Simulation summary

GeTaTi (space group I4/mmm, no. 139), (001) facet, film 21.2 angstroms in thickness by DFT-LDA => E_vac − E_F 3.90 eV
Ni6Pd (space group R-3m, no. 166) by PBEsol+DMFT => largest paramagnetic-state d-shell local moment at long times 0.426 μB, max. d-shell μ_inst 1.044 μB
GeNi4SiSr2 (space group P-3m1, no. 164), (10-10) facet, film 7.0 angstroms in thickness by DFT (r2SCAN) => average distance from each atom to its closest neighbor 2.455 angstrom, film thickness measured between the outermost atomic centers 5.612 angstrom, minimum atomic pair distance r_min 2.284 angstrom
Al3InSb4 (space group Cm, no. 8) by hybrid DFT (HSE06) => calculated band gap 1.54 eV
Ni4Sn6Y (space group I-42m, no. 121) by DFT (r2SCAN) => enthalpy of formation -0.25 eV/atom
SnGe3 (space group C2), neutral Ge vacancy (site 3 of 5), 36-atom cell, Sn-rich by SCAN (remark: doubtful: it includes the strain energy of another functional's geometry) => formation energy 2.21 eV
α-Ti (space group P63/mmc, no. 194), Au on a lattice site, 1/36 substitution by DFT (r2SCAN) => N(E) within ~0.4 eV of E_F 1.149 states/eV per atom
MoTi5 (space group P-1, no. 2), neutral Mo vacancy defect, simulation box of 36 atoms by DFT (r2SCAN) => N(E) within ~0.4 eV of E_F 1.242 states/eV per atom
IrMnRu4 (space group Pm, no. 6) by DFT (r2SCAN) (remark: doubtful: it includes the strain energy of another functional's geometry) => ΔH_mix relative to MnIr5 (P2/m) and MnRu5 (P2/m) -19.38 meV per atom
Ag2CuSnSe4 (space group I-4), Au substituting for Cu, 1 in 4 by rev-vdW-DF2 => N(E) within ~0.4 eV of E_F 0.530 states/eV per atom
AlPtSr2 (space group R3m, no. 160), (11-20) facet, film 6.5 angstroms in thickness by DFT (PBEsol) => surface energy σ 0.74 J m-2
orthorhombic Al6Mn by DFT (r2SCAN) => N(E) within ~0.4 eV of E_F 0.309 states/eV per atom